Calculated properties

According to TM, C in P6/mmm has a calculated gap between filled and empty levels of 0.000 eV.